DFT results

| Compound | Symmetry | Functional | Remark | Enthalpy of formation [eV/atom] |
|---|---|---|---|---|
| Ga₂Al₂As₃P | R3m, no. 160 | HSE06 | doubtful: it includes the strain energy of another functional's geometry | -0.56 |
| BaZnS₂O₈ | R3̄, no. 148 | HSE06 | doubtful: it includes the strain energy of another functional's geometry | -1.91 |
| Ti3Ru3C2N4 | P3m1 | r2SCAN | - | -0.62 |
| LuGaNb₂O₈ | Cm, no. 8 | r2SCAN+D3(BJ)-ATM | doubtful: it includes the strain energy of another functional's geometry | -2.92 |
| In₃AlNAs₃ | Cm, no. 8 | MS-PBEl | - | -0.15 |
| ScNbO₄ | C2/c, no. 15 | HSE06 | doubtful: it includes the strain energy of another functional's geometry | -3.19 |
| BeCdSe2 | Pmn21 | PET-OMat-S (machine-learned potential) | - | -0.65 |
| HfW₂N₂ | Immm, no. 71 | MS-B86bl | - | -0.38 |